gaseous Zn(iPr), name: isopropylzinc / ωB97X-D3(BJ) / Zn–C interatomic distance (central atom to ligand) 2.082 Å
gaseous ZnMe / PBE0-D3(BJ) / Zn-C bond length (central atom to ligand) 2.005 Å / intrinsic atomic orbital partial charge on the central zinc 0.57 e / net Bader charge on the Zn center 0.32 e
gaseous ZnMe(SiMe3) / PBE0-D3(BJ) / Zn-C bond length (central atom to ligand) 1.945 Å / Zn-Si bond length (central atom to ligand) 2.372 Å / intrinsic atomic orbital partial charge on the central zinc 1.02 e / net Bader charge on the Zn center 0.49 e
gaseous [ZnMe(OtBu)]2 / PBE0-D3(BJ) / Zn-C bond length (central atom to ligand) 1.934 Å / minimum Zn-O distance from the central atom to a ligand 1.941 Å / longest zinc-oxygen distance from centre to ligand 1.948 Å / intrinsic atomic orbital partial charge on the central zinc 1.33 e / net Bader charge on the Zn center 1.06 e / r(M···M) between the two central atoms 2.970 Å
gaseous ZnMe(NCO) / PBE0-D3(BJ) / Zn-C bond length (central atom to ligand) 1.900 Å / Zn-N bond length (central atom to ligand) 1.793 Å / intrinsic atomic orbital partial charge on the central zinc 1.29 e / net Bader charge on the Zn center 1.00 e
gaseous ZnMe(Me-amd), name: (N,N'-dimethylacetamidinato)(methyl)zinc / ωB97X-D3(BJ) / Zn–C interatomic distance (central atom to ligand) 1.954 Å / shortest Zn–N bond length (central atom to ligand) 2.038 Å / longest Zn–N distance from the central atom to a ligand 2.047 Å / smallest ∠(C–Zn–N) 147 deg / largest carbon–zinc–nitrogen bond angle 148 deg / N–Zn–N angle 66 deg
gaseous ZnMe(SiH3), name: methyl(silyl)zinc / ωB97X-D3(BJ) / d(Zn–C) 1.951 Å / d(Zn–Si) 2.364 Å / C-Zn-Si bond angle 180 deg
gaseous ZnMe(OCH2CF3) / PBE0-D3(BJ) / Zn-C bond length (central atom to ligand) 1.902 Å / Zn-O bond length (central atom to ligand) 1.786 Å / intrinsic atomic orbital partial charge on the central zinc 1.28 e / net Bader charge on the Zn center 1.01 e
gas-phase conversion of Zn(CH₃)₂ to Zn(HCOO)(CH₃) via protonolysis by HCOOH with release of CH₄ / ωB97X-D3(BJ) / distance between the Zn and C atoms of the reacting bond in the first reactant 1.94 Å / BO_Mayer(Zn–C) of the reacting bond in reactant 1 1.01 / Hirshfeld charge q_Zn in reactant 1 0.48 e / r(H-O) for the reacting bond of reactant 2 0.97 Å / MBO of the reacting H–O bond in reactant 2 0.95
gaseous ZnEt2(OMe2) / PBE0-D3(BJ) / Zn-C bond length (central atom to ligand) 1.953 Å / Zn-O bond length (central atom to ligand) 2.468 Å / intrinsic atomic orbital partial charge on the central zinc 1.18 e / net Bader charge on the Zn center 0.85 e
gaseous ZnMe(StBu)⁻, doublet, anion of: (tert-butanethiolato)(methyl)zinc / ωB97X-D3(BJ) / Zn–C interatomic distance (central atom to ligand) 2.037 Å / d(Zn–S) 2.311 Å / C-Zn-S bond angle 127 deg
reactant complex (RC) for Zn(C₂H₅)₂ + (CH₃)₂NNH₂ → Zn(CH₃N(CH₃)NH)(C₂H₅) + C₂H₆ (protolysis, gas phase), spin multiplicity 1 / ωB97X-D3(BJ) / Zn-C bond length (bond that breaks during the reaction) 1.99 Å / MBO(Zn–C) for the bond broken during the reaction 0.94 / H-N bond length (bond that breaks during the reaction) 1.01 Å / MBO(H–N) for the bond broken during the reaction 0.98 / Zn-N bond distance (bond that forms during the reaction) 2.31 Å / zinc-nitrogen bond order from Mayer analysis for the bond that the reaction forms 0.18
gaseous ZnMe(SiCl3), name: methyl(trichlorosilyl)zinc / ωB97X-D3(BJ) / d(Zn–C) 1.941 Å / d(Zn–Si) 2.353 Å / C-Zn-Si bond angle 180 deg
first-order saddle point along the gas-phase silylation pathway from Zn(CH₃)₂ + Si₂H₆ to Zn(SiH₃)(CH₃) + SiH₃CH₃, singlet pathway / ωB97X-D3(BJ) / length of the Zn-C bond being cleaved 2.10 Å / Mayer bond order of the scissile zinc–carbon bond 0.57 / Si···Si distance (breaking bond) 2.73 Å / Si-Si Mayer bond order (breaking bond) 0.43 / length of the forming Zn–Si bond 2.45 Å / Zn–Si Mayer bond order (forming bond) 0.59
gaseous ZnEt2⁺, doublet, cation of: diethylzinc (DEZ) / ωB97X-D3(BJ) / Zn–C interatomic distance (central atom to ligand) 2.063 Å / C–Zn–C angle 179 deg
gaseous ZnMe(NEt2)⁻, doublet, anion of: (diethylamido)(methyl)zinc / ωB97X-D3(BJ) (remark: the ion is at best metastable) / Zn–C interatomic distance (central atom to ligand) 2.036 Å / d(Zn–N) 1.949 Å / C-Zn-N bond angle 119 deg
metathesis reaction Zn(C₂H₅)₂ + Si₂H₆ → ZnH(C₂H₅) + CH₃CH₂SiH₂SiH₃ in the gas phase / ωB97X-D3(BJ) / distance between the Zn and C atoms of the reacting bond in the first reactant 1.96 Å / BO_Mayer(Zn–C) of the reacting bond in reactant 1 0.97 / Hirshfeld charge q_Zn in reactant 1 0.48 e / r(Si-H) for the reacting bond of reactant 2 1.49 Å / MBO of the reacting Si–H bond in reactant 2 0.95 / Hirshfeld partial charge on Si at the reaction site of the second reactant 0.2 e
gaseous ZnEt2(PMe3) / PBE0-D3(BJ) / Zn-C bond length (central atom to ligand) 1.973 Å / Zn-P bond length (central atom to ligand) 2.696 Å / intrinsic atomic orbital partial charge on the central zinc 1.19 e / net Bader charge on the Zn center 0.79 e
initial complex of Pt(CH₂CHCH₂)₂ with Zn(C₂H₅)₂ on the gas-phase ligand-exchange pathway to Pt(CH₂CHCH₂)(C₂H₅) + Zn(CH₂CHCH₂)(C₂H₅), spin multiplicity 1 / ωB97X-D3(BJ) / Zn-C bond distance (bond that forms during the reaction) 3.19 Å / zinc-carbon bond order from Mayer analysis for the bond that the reaction forms 0.03
gaseous ZnMe(NEtMe), name: (ethylmethylamido)(methyl)zinc / ωB97X-D3(BJ) / Zn–C interatomic distance (central atom to ligand) 1.931 Å / d(Zn–N) 1.820 Å / C-Zn-N bond angle 179 deg
the gas-phase ligand exchange Ni(CH2CHCH2)2 + Zn(C2H5)2 → Ni(CH2CHCH2)(C2H5) + Zn(CH2CHCH2)(C2H5) / ωB97X-D3(BJ) / length of the newly formed Zn–C bond in the second product 1.96 Å / Zn-C Mayer BO (bond formed, product 2) 1.02 / partial atomic charge of zinc in the second product (Hirshfeld method) 0.49 e
metathesis reaction ZnCl₂ + Al(C₂H₅)₃ → Zn(C₂H₅)Cl + Al(C₂H₅)₂Cl in the gas phase / ωB97X-D3(BJ) / length of the newly formed Zn–C bond in the first product 1.94 Å / Mayer bond order (MBO) of the newly formed Zn–C bond in the first product 1.04 / q_Zn (Hirshfeld, product 1) 0.50 e / length of the newly formed Al–Cl bond in the second product 2.11 Å / Al-Cl Mayer BO (bond formed, product 2) 1.14 / partial atomic charge of aluminum in the second product (Hirshfeld method) 0.56 e
the transition state of the gas-phase ligand exchange Pt(CH2CHCH2)2 + Zn(C2H5)2 → Pt(CH2CHCH2)(C2H5) + Zn(CH2CHCH2)(C2H5), singlet path / ωB97X-D3(BJ) / length of the forming Zn–C bond 2.63 Å / Zn–C Mayer bond order (forming bond) 0.25
gaseous ZnMeCl, name: chloro(methyl)zinc / ωB97X-D3(BJ) / d(Zn–C) 1.926 Å / d(Zn–Cl) 2.107 Å / C-Zn-Cl bond angle 180 deg